DFT results

| crystal | case | method | remark | activation barrier from the adsorbed state [eV] | saddle-point energy relative to the isolated reactants [eV] |
|---|---|---|---|---|---|
| amorphous Si3N4 with 4.3 NH2 and 4.3 NH per nm² | reaction N-H* + Hf(NO3)4 → N-Hf(NO3)3* + HNO3, 1.16 nm² cell | r2SCAN+rVV10 | this method missed its lab check on barriers; crowded by its periodic images; its edge-sharing tetrahedra may be unusually reactive; one patch of a glass that a learned potential made; the slab has a lower form | 1.11 | -0.78 |